First-principles data

Crystal & Symmetry & System & Method & Remark & Result \\
\hline
Ga3B3As4P2 & P3m1 & - & DFT-r2SCAN & - & orientationally averaged effective hole mass (harmonic average) 0.246 m₀ \\
CaK$_{2}$Se$_{2}$ & P-3m1 & under biaxial strain of +0.8% in the (10-10) plane & MS0 & - & CBM effective mass 0.30 m₀ \\
Y$_{3}$ScO$_{6}$ & R-3 & - & DFT-r2SCAN & - & average volume per atom 14.1 Å³/atom \\
CaPb$_{2}$Te$_{3}$ & C2/c & - & DFT-PBEsol & - & E − E(Immm ordering) 0.172 meV/atom \\
ScSb$_{3}$Se$_{4}$Te$_{2}$ & Cm & uniaxially strained by -2% along [010] & revPBE0 & - & calculated E$_{g}$^dir 1.906 eV \\
SrLaAg$_{2}$Si$_{2}$ & Pmma & - & TM & doubtful: it includes the strain energy of another functional's geometry & formation energy -0.43 eV atom⁻¹ \\
ordered OsAl$_{1.5}$Ga$_{0.5}$ & C2 & - & vdW-DF3-opt1 & - & CBM effective mass 0.54 m₀ \\
Nb$_{4}$AlGeC$_{2}$ & P-6m2 & - & mBEEF & - & electronic density of states near the Fermi level (within about 0.2 eV) 0.342 states/eV per atom \\
Bi$_{3}$O$_{4}$Br & P4/mmm & - & DFT-HSE06 & - & calculated E$_{g}$^dir 2.668 eV; orientationally averaged effective hole mass (harmonic average) 3.233 m₀ \\
nickeline (NiAs) & - & under biaxial strain of +1.5% in the (0001) plane & CHGNet 0.3.0 (machine-learned potential) & - & lowest zone-center optical phonon frequency (negative if imaginary) 45.23 cm^-1 \\
ZrIrAs & P-43m & - & PET-OMat-S (machine-learned potential) & - & compression modulus 134 GPa \\
Na2AlNiO4 & P2/m & - & DFT-r2SCAN & not the ground state & theoretical density 4.265 g/cm³; mean nearest-neighbour (NN) spacing 1.992 Å; unit-cell parameter a 4.937 Å; unit-cell edge length b 2.942 Å; c 5.472 Å; conventional unit cell angle β 106.5 ° \\
Al$_{2}$TeO$_{6}$ & P-31m & +3% biaxial strain in (11-20), no Poisson relaxation & DFT-PBEsol & - & orientationally averaged effective hole mass (harmonic average) 0.694 m₀; E$_{strain}$ 26.71 meV/atom; average of the two in-plane principal stresses (tension taken as positive) 14.59 GPa \\
Pu$_{2}$Pt$_{2}$Ge & P4/mbm & - & DFT-HSE06 & not the ground state; doubtful: the cell isn't fully relaxed & calculated energy gap 0.00 eV \\
Fe$_{3}$Co$_{3}$Ni$_{2}$ & P4mm & lattice parameters set to Fe$_{3}$Co$_{3}$Pt$_{2}$ values & PBEsol+DMFT & - & long-time d-shell moment in the paramagnet (maximum over sites) 2.545 μB; instantaneous d-shell moment (maximum over sites) 2.768 μB \\
In$_{2}$Ga$_{2}$Se$_{3}$Te$_{3}$ & P2/m & - & r2SCAN+D3(BJ) & - & electronic density of states near the Fermi level (within about 0.2 eV) 0.320 states/eV per atom \\
ZrTa$_{3}$Ga$_{2}$ & Fmm2 & - & DFT-PBEsol & - & formation energy -0.30 eV atom⁻¹ \\
MgZrNi$_{2}$ & P4/mmm & P4/mmm chemical order, 67% hetero-pairs & vdW-DF2 & - & electronic density of states near the Fermi level (within about 0.4 eV) 0.741 states/eV per atom \\
β-KrF$_{2}$ & - & at 3 gigapascals & HSE06+D3 & - & CBM effective mass 0.98 m₀ \\
Sc$_{2}$Ag$_{2}$Cu$_{2}$InSn & P-4m2 & - & DFT-r2SCAN & - & theoretical density 7.795 g/cm³; mean nearest-neighbour (NN) spacing 2.840 Å; average Sn-site bond length (8 nearest neighbors) 2.855 Å \\
ordered Ta$_{0.625}$Nb$_{0.375}$N & Amm2 & - & r2SCAN+SOC & - & electronic density of states near the Fermi level (within about 0.4 eV) 0.164 states/eV per atom \\
Gd$_{2}$Sc$_{2}$O & P4/mmm & at 8 gigapascals & DFT-r2SCAN & - & average volume per atom 20.0 Å³/atom \\
monoclinic SrAl$_{2}$O$_{4}$ & - & -1.5% biaxial strain in (010), no Poisson relaxation & TM & - & median photon energy of the optical transitions 10.80 eV \\
ScIrCoSi & F-43m & - & WC & doubtful: it includes the strain energy of another functional's geometry & formation energy -0.70 eV atom⁻¹ \\